Computed values

Crystal; Space group; System; Theory; Closest O-Al contact [Å]; O off-site displacement [Å]
NiAl; Pm-3m; Ti-O pair (Ti on Al's site and O off-centre on a vacant Ni site), CsCl type structure, 108-site supercell, 1.97 Å apart, on lattice sites 2.48 Å apart, sharing 3 host neighbours, O beside 3 Al and 1 Ni; r2SCAN meta-GGA; 1.95; 1.21